Computed values

| Compound | Case | Method | Remark | Result |
|---|---|---|---|---|
| gas-phase dissociation ZnEtCl → ZnEt + Cl | - | r2SCAN-D4//ωB97X-D3(BJ) | not checked against measurements | dissociation energy at 0 K 4.61 eV |
| Nb on the Ti site at the 180° ferroelectric domain wall on the (100) plane in tetragonal BaTiO3 | a, b lattice-matched to SrTiO3, defect charge +1 e, position (0.5, 0.5, 0.5) in fractions of the non-polar parent unit cell, 1 defect/65 Å² of domain wall, wall constrained to stay flat while moving | r2SCAN on r2SCAN+rVV10 geometries | not checked against measurements | pristine-wall migration barrier for the same area of wall 0.312 eV |
| gaseous HfCl2(NH2) | name: amidodichlorohafnium | ωB97M-V//ωB97X-D3(BJ) | - | Hf 5d contribution to the orbital from which the electron is removed in vertical ionisation 60 %; Hf 6s contribution to the orbital from which the electron is removed in vertical ionisation 33 %; residual weight of the vertically ionized orbital after projecting out the occupied free-atom shells 7 %; √⟨r²⟩ of the orbital emptied upon vertical ionization 1.6 Å |
| amorphous InGaZnO4 | mean spectrum of 8 random O atoms, quenched, defect-free, sample ID 4, 1 eV broadening applied, energy calibrant: measured ZnO peak | r2SCAN with half a core hole | not checked against measurements; a learned potential made the glass | O K-edge absorption cross section at the 1st of 2 peaks 0.93 Mb; absolute height of the 2nd of 2 peaks in the oxygen K-edge absorption spectrum 0.99 Mb |
| gas-phase dissociative ionization e⁻ + C6F14 → n-C4F9 + C2F5⁺ + 2 e⁻ | parent molecule: perfluorohexane | r2SCAN-D4//ωB97X-D3(BJ) | - | reaction threshold energy from thermochemistry at 0 K 12.62 eV |
| solution-phase equilibrium C2H2O2S²⁻ + [Zn(H2O)6]²⁺ ⇌ [Zn(C2H2O2S)(H2O)4]⁰ + 2 H2O (solvent: water) | ligand, in any protonation state: thioglycolate | DLPNO-CCSD(T)/CBS//B3LYP-D4 plus ωB97M-V/SMD solvation with no outer waters | the same calculation in ωB97M-V/SMD missed its lab check; the method's mean absolute error on like measurements is 9.5 log units | log K for binding at 25 °C 23.7 |
| reaction AlH3(N(CH3)3)* → AlH2(N(CH3)3)* + H* on Al-terminated θ-CuAl2(001) precovered with 2.2 dmap per nm² | 1.83 nm² cell, dmap: 1-dimethylamino-2-propoxide | r2SCAN+rVV10//rev-vdW-DF2 | the same calculation in rev-vdW-DF2 missed its lab check on clean surfaces' barriers; the surface itself rearranges; the saddle has no imaginary mode on a rigid slab | activation energy (E_a) relative to the adsorbed reactant state 0.70 eV |
| the gas-phase dissociative electron attachment e⁻ + SnOBr → SnBr⁻ + O | - | ωB97M-V//ωB97X-D3(BJ) | not checked against measurements | reaction threshold energy from thermochemistry at 0 K 1.98 eV |